DFT results

Formula; Case; Functional; Remark; Result
bare W(110); "Mo(C6H6)2 adsorbed on a full inhibitor layer of (dimethylamino)trimethylsilane (bound by SiMe3(NMe2) → SiC5H14N* + ½ H2; 2.0 per nm²), 1.48 nm² cell"; transition-state theory on rev-vdW-DF2//r2SCAN+rVV10; "not checked against measurements; a structure isn't fully relaxed; it binds more strongly between the inhibitors; rates may be too high at low temperature; the adsorbed precursor has a lower state, perhaps behind a barrier; with estimated vibrations"; log10 of the rate constant for non-dissociative desorption in s⁻¹ at 150 °C 12.4
non-crystalline SiO₂ with 4.1 surface OH groups per square nanometer; "tris(dimethylamino)silane adsorbed on a full inhibitor layer of (dimethylamino)trimethylsilane (bound by SiMe3(NMe2) + H* → SiC3H9* + C2H7N; 2.8 per nm²), less one molecule per cell,, 1.45 nm² cell"; transition-state theory on rev-vdW-DF2//r2SCAN+rVV10; "not checked against measurements; one patch of a glass that a learned potential made; the slab has a lower form; with estimated vibrations"; log10 of the rate constant for non-dissociative desorption in s⁻¹ at 150 °C 12.1
bare Ru(0001) surface; "bis(cyclopentadienyl)ruthenium adsorbed on a full inhibitor layer of acetic acid (bound by AcOH → C2H3O2* + ½ H2; 7.6 per nm²), less one molecule per cell,, 1.57 nm² cell"; transition-state theory on rev-vdW-DF2//r2SCAN+rVV10; "not checked against measurements; with estimated vibrations"; log10 of the rate constant for non-dissociative desorption in s⁻¹ at 150 °C 12.9
non-crystalline Al₂O₃ with 7.2 surface OH groups per square nanometer; "bis(tert-butylimido)bis(dimethylamido)molybdenum adsorbed on a full inhibitor layer of butylphosphonic acid (bound by BuPO3H2 + OH* → PC4H10O3* + H2O; 5.4 per nm²), 1.11 nm² cell"; transition-state theory on ωB97M-V//r2SCAN+rVV10; "not checked against measurements; crowded by its periodic images; one patch of a glass that a learned potential made; the reference layer relaxed to a lower form; the slab has a lower form; with estimated vibrations"; "log10 of the rate constant for non-dissociative desorption in s⁻¹ at 150 °C 10.2; log10 of the rate constant for non-dissociative desorption in s⁻¹ at 250 °C 12.0"
non-crystalline HfO₂ with 6.7 surface OH groups per square nanometer; "MoO2Cl2 adsorbed on a full inhibitor layer of aniline (bound by aniline + OH* → C6H6N* + H2O; 4.2 per nm²), 1.19 nm² cell"; transition-state theory on r2SCAN+rVV10; "not checked against measurements; one patch of a glass that a learned potential made; with estimated vibrations"; log10 of the rate constant for non-dissociative desorption in s⁻¹ at 250 °C 12.8
non-crystalline Ta₂O₅ with 4.7 surface OH groups per square nanometer; "tetrakis(dimethylamido)hafnium adsorbed on a full inhibitor layer of butylphosphonic acid (bound by BuPO3H2 + OH* → PC4H10O3* + H2O; 4.7 per nm²), 1.27 nm² cell"; transition-state theory on ωB97M-V//r2SCAN+rVV10; "not checked against measurements; one patch of a glass that a learned potential made; the slab has a lower form; with estimated vibrations"; "log10 of the rate constant for non-dissociative desorption in s⁻¹ at 150 °C 10.5; log10 of the rate constant for non-dissociative desorption in s⁻¹ at 250 °C 12.2"
bare Mo(110) surface; "bis(cyclopentadienyl)dihydridomolybdenum adsorbed on a full inhibitor layer of butanethiol (bound by BuSH → C4H9S* + ½ H2; 5.9 per nm²), less one molecule per cell,, 1.54 nm² cell"; transition-state theory on r2SCAN+rVV10; "not checked against measurements; with estimated vibrations"; log10 of the rate constant for non-dissociative desorption in s⁻¹ at 150 °C 12.5
amorphous Si₃N₄ film surface with NH₂ and NH site densities of 4.3 and 4.3 nm⁻², respectively; "tricarbonyl(trimethylenemethane)ruthenium adsorbed on a full inhibitor layer of 2,2,6,6-tetramethyl-3,5-heptanedione (enol) (bound by Hthd + NH2* → C11H19O2* + NH3; 1.7 per nm²), 1.16 nm² cell"; transition-state theory on r2SCAN+rVV10; "not checked against measurements; one patch of a glass that a learned potential made; the slab has a lower form; with estimated vibrations"; log10 of the rate constant for non-dissociative desorption in s⁻¹ at 150 °C 12.6
(111)-oriented TiN terminated by a full monolayer of NH instead of the next plane of nitrogen; tetrakis(dimethylamido)hafnium adsorbed, 0.93 nm² cell; transition-state theory on rev-vdW-DF2//r2SCAN+rVV10; not checked against measurements; log10 of the rate constant for non-dissociative desorption in s⁻¹ at 150 °C 11.6
H/Si(100)-(2×1) at one H per dimer atom; butanal adsorbed, 1.18 nm² cell; transition-state theory on optB88-vdW//r2SCAN+rVV10; not checked against measurements; "log10 of the rate constant for non-dissociative desorption in s⁻¹ at 150 °C 12.1; log10 of the rate constant for non-dissociative desorption in s⁻¹ at 250 °C 12.9"
Cu₂O(100) surface bearing 5.6 bridging OH groups per nm², representing the native oxide of copper; "H2 adsorbed on a full inhibitor layer of 3-hexyne (bound by hexyne + H* → C6H11*; 2.8 per nm²), 1.43 nm² cell"; transition-state theory on r2SCAN+rVV10; this method missed its lab check on layers' densities and losses; log10 of the rate constant for non-dissociative desorption in s⁻¹ at 450 °C 13.1